Calculated properties

triclinic C₂₀H₂₂Cl₂CuN₂O₂ (P1̄) / hybrid DFT (HSE06) / theoretical E_gap: 2.96 eV
monoclinic CsAg₂BrCl₂ (P2₁/m) / DFT (r2SCAN) / Eg (r2SCAN, no SOC): 2.47 eV
hexagonal CeReH₉ (P6₃/mmc) / DFT (r2SCAN) / real relative permittivity (n² − k²) at 633 nm: 3.4 / imaginary part of the dielectric function at 633 nm: 1.4
orthorhombic Mn₃B₄ (Immm) / DFT (r2SCAN) / ratio of absorption cross-section to particle volume for a small sphere suspended in water at wavelengths of 400 to 700 nm: 16 μm²/μm³ / ratio of absorption cross-section to particle volume for a small sphere suspended in water at wavelengths of 700 to 1350 nm: 5.5 μm²/μm³
rhombohedral Pb₆AmF₁₅ (R3m) / DFT (r2SCAN) / depth of the other spin channel's band edge below the valence band maximum: 1.65 eV / spin splitting between the conduction band edges: 2.54 eV
monoclinic Sr₂YNbO₆ (C2/m) / DFT (r2SCAN) / average Bader volume of Sr: 16.8 Å^3 / average Bader volume of Y: 12.0 Å^3 / average Bader volume of Nb: 8.8 Å^3 / average Bader volume of O: 14.5 Å^3
rhombohedral Rb₄Sc₃USe₈ (R3̄m) / r2SCAN+rVV10 / net magnetization: 0.19 μB/atom
hexagonal BeMoN₂ (P6₃mc) / r2SCAN shifted to the HSE06 gap / ordinary refractive index at 589 nm: 3.78 / refractive index n in the crystallographic c direction at λ = 589 nm: 2.98
orthorhombic Pt₅Zn₃ (Cmmm) / DFT (r2SCAN) / single-crystal elastic constant C44: 105 GPa / single-crystal elastic constant C55: 86.3 GPa / single-crystal elastic constant C66: 93.9 GPa
tetragonal V₂Pt₉Ga (P4/mmm) / DFT (r2SCAN) / V 3d contribution to N(EF) in states per eV per V atom: 0.70 / Pt 5d contribution to N(EF) in states per eV per Pt atom: 0.60 / Ga 4s contribution to N(EF) in states per eV per Ga atom: 0.013 / Ga 4p contribution to N(EF) in states per eV per Ga atom: 0.079
tetragonal FeNi₄Pt₄ (I4/mmm) / DFT (r2SCAN) / worst-axis ρ0λ: 9.57 ×10⁻¹⁶ Ω m² / charge-current spin polarization Pj: 40 %
PtAu15 (P-6m2) / DFT (r2SCAN) / worst-axis ρ0λ: 10.7 ×10⁻¹⁶ Ω m²